Calculated properties

MoNi$_8$(100) (#139), 7.4 Å film; HISS (remark: doubtful); WF 4.42 eV
VMo$_7$ (#123), Ta substituting for vanadium (Ta$_\text{V}$), 1 in 4; DFT (PBEsol); substitutional energy -0.01 eV
Zr6AlAs2 (P-62m); PET-OMat-S (machine-learned potential); bulk modulus B 113 GPa
K$_3$NbSe$_2$Te$_2$(110) (#42), 16.2 Å film; HSE06 hybrid DFT; E$_{vac}$ − E$_{VBM}$ 5.59 eV